Simulation summary

crystal, case, theory, remark, hopping distance for the barrier crossing [Å], maximum host-atom displacement between the endpoints of the migration step [Å], Em of that single hop from its higher-energy site (coarser settings) [eV], "barrier height of that single hop above the lower of its two minima, at coarser numerical settings [eV]"
non-crystalline Ga2O3, "one Ar atom, at one cell's bottleneck, in a ring of 5 Ga and 5 O atoms, centred 1.12 Å from the nearest atom of the undisturbed glass, closest contact Ar to O 2.57 Å", r²SCAN+rVV10, a learned potential made the glass; bonds of the glass change; a lower path may be missing, 3.7, 1.0, 1.15, 2.60